formula	space group	functional	avg. Bader vol. (Ca) [Å^3]	avg. Bader vol. (La) [Å^3]	avg. Bader vol. (Mg) [Å^3]
Ca2La2Mg3	Cmmm	r²SCAN	29.8	32.9	37.8